Within r²SCAN, ordered Ti4InN2Se0.5S0.5 (space group Imm2, no. 44) is found to have a density of electronic states g(E) within roughly 0.4 eV on either side of the Fermi level of 0.507 states/eV per atom and an energy relative to the composition-weighted average of Ti4InN2S and Ti4InN2Se in their P-6m2 forms of 5.712 meV/atom.
Within vdW-DF-C09, cobalt-site manganese (Mn_Co) (6-fold site) in Al5 Co2 (space group P6_3/mmc, no. 194) (1-in-8 replacement) is found to have a density of electronic states g(E) within roughly 0.4 eV on either side of the Fermi level of 0.398 states/eV per atom, a degree of spin polarisation around EF of -8.20 %, a total magnetic moment per cell of 1.14 μB and a highest spin magnetic moment among all atomic sites of 0.880 μB.
Within r2SCAN+D3(BJ), an O3 V1 Zn1(100) slab (space group Pnma, no. 62) (5.1 Å thick film) is found to have a highest spin magnetic moment among all atomic sites of 0.789 μB.
Within PBEsol, Pb substituting for In (site 3 of 3) in In3N2P (space group Cmc21) (1 in 12) is found to have a density of electronic states g(E) within roughly 0.4 eV on either side of the Fermi level of 0.117 states/eV per atom.
Within HSEsol, Si substituting for Ga (5-fold site) in Ba2CuGa3Al4 (space group C222) (1 in 9) is found to have a density of electronic states g(E) within roughly 0.4 eV on either side of the Fermi level of 0.281 states/eV per atom.
Ag2 Bi1 Br6 Na1 (space group R3, no. 146) was studied in r²SCAN, where its a equals 7.267 Å and its c-axis length equals 19.81 Å.
A neutral H interstitial in BaAu2Ga2 (space group I4/mmm) (25-atom cell, from the pure elements) was studied in PBEsol, where its E_form equals -0.09 eV.
Oxygen-site sulfur (S_O) in Br4 O1 Tl1 W1 (space group P-1, no. 2) (1-in-4 replacement) was studied in HSE06, where its density of electronic states g(E) within roughly 0.4 eV on either side of the Fermi level equals 0.336 states/eV per atom.
Within PBEsol, Ca5Mg4Y (space group P4/mmm) is found to have a density of electronic states g(E) within roughly 0.4 eV on either side of the Fermi level of 1.090 states/eV per atom.
Within PBEsol, a slab model of the (11-20) surface of Ce2 In1 (approximately 8 Å thick, with Y on the outermost Ce sites) is found to have a calculated Eg of 0.00 eV.
The neutral tantalum vacancy (V_Ta) (site 3 of 3) in C3 Si1 Ta3 Ti1 (space group Cm, no. 8) (supercell of 24 atoms) was studied in HISS, where its density of electronic states g(E) within roughly 0.4 eV on either side of the Fermi level equals 0.223 states/eV per atom.
Ir1 La2 Mg4 Rh1 (space group Amm2, no. 38) was studied in HSE06, where its density of electronic states g(E) within roughly 0.2 eV on either side of the Fermi level equals 0.545 states/eV per atom.
a Fe1 Si2 Zr2(100) slab (space group P4/mbm, no. 127) (12.3 Å thick film) was studied in LDA, where its density of electronic states g(E) within roughly 0.2 eV on either side of the Fermi level equals 0.695 states/eV per atom.
Within HSE06, aluminum-site germanium (Ge_Al) in Al1 In1 Mg1 Se4 (space group I-4, no. 82) (1-in-8 replacement) (remark: doubtful: it includes the strain energy of another functional's geometry) is found to have a substitutional energy of 2.86 eV.
LiLuS2 (space group I41/amd) was studied in PBEsol, where its electron effective mass m* equals 0.33 m_0.
Within r²SCAN, the (010) surface of HfZrN2 (space group Pmmn) (9.0 Å film) is found to have a γ_surf of 1.69 J m⁻².
Within r²SCAN, calcium-site silver (Ag_Ca) in Ca1 O4 W1 (space group P2/c, no. 13) (1-in-4 replacement) is found to have an a of 5.139 Å, a unit cell dimension b of 5.884 Å, a c-axis length of 5.100 Å, a mean distance between the dopant and its 6 nearest neighbours of 2.305 Å and a relative change in mean atomic volume of 0.852 %.
Within HSE06, a Ge1 Pb4 Te5(11-20) slab (space group R-3m, no. 166) (6.7 Å thick film) is found to have a calculated direct gap Eg,dir of 0.278 eV.
an Ir1 K1 Se2(11-20) slab (space group R-3m, no. 166) (9.7 Å thick film) was studied in r2SCAN+SOC, where its electron affinity (EA) equals 3.17 eV.
Ag1 Pd1 Sc1 (space group I4mm, no. 107) was studied in vdW-DF-cx (remark: doubtful: it includes the strain energy of another functional's geometry), where its formation energy per atom equals -0.59 eV/atom.
Within r²SCAN, an Ag2 Ca1 Ge1 S4(100) slab (space group I222, no. 23) (16.9 Å thick film) is found to have an avg. NN distance rNN of 2.395 Å, a film thickness (nucleus to nucleus) of 16.40 Å and a smallest interatomic separation of 2.214 Å.
Within LC-ωPBE, a neutral Li vacancy (site 2 of 3) in Li3LaAt6 (space group C2) (30-atom cell) is found to have a calculated maximum gap around the Fermi energy of 4.283 eV, a total magnetic moment per cell of 1 μB and a highest spin magnetic moment among all atomic sites of 0.466 μB.
Within r²SCAN, Al1 Mn1 (space group Pm-3m, no. 221) (remark: doubtful) is found to have a total magnetic moment per cell of 52.06 μB.
I substituting for S (site 2 of 3) in Li3PS4 (space group Pmn21) (1 in 16) was studied in PBEsol, where its substitutional energy equals 1.10 eV.
an Ag1 In4(110) slab (space group I4/m, no. 87) (4.9 Å thick film) was studied in PBEsol, where its work function Φ equals 4.29 eV.
A 2D sheet of ordered PtSe1.5Te0.5 (space group C2/m, no. 12) (number of layers: 1) was studied in r²SCAN, where its IP equals 5.36 eV.
Within r2SCAN+rVV10, strontium-site barium (Ba_Sr) (site 1 of 2) in Cr1 N3 Sr2 (space group P-1, no. 2) (1-in-12 replacement) is found to have a substitutional energy of 0.41 eV.
Within PBEsol, Bi1 Sb1 Sc8 Te6 (space group Immm, no. 71) is found to have a formation energy per atom of -1.10 eV/atom.
Within HSE06, a 2D sheet of ordered W0.5Mo0.5S1.5Se0.5 is found to have a calculated maximum gap around the Fermi energy of 2.266 eV and a calculated HOMO-LUMO gap of 2.266 eV.
Within HSE06, sulfur-site phosphorus (P_S) (site 1 of 3) in ordered Cd0.625Zn0.375S0.375Se0.625 (space group P3m1, no. 156) (1-in-9 replacement) (remark: doubtful: it includes the strain energy of another functional's geometry) is found to have a substitutional energy of 2.65 eV.
The (010) surface of Ta10Nb3 (space group P-1) (10.8 Å film) was studied in HSE06, where its calculated Eg equals 0.00 eV.
Within r²SCAN, neutral antisite platinum on the iron sublattice (Pt_Fe) (next to 8 Co) in Co7 Fe5 Pt2 (space group C2/m, no. 12) (relative to the pure elements, supercell of 28 atoms) is found to have an E_form of 0.54 eV.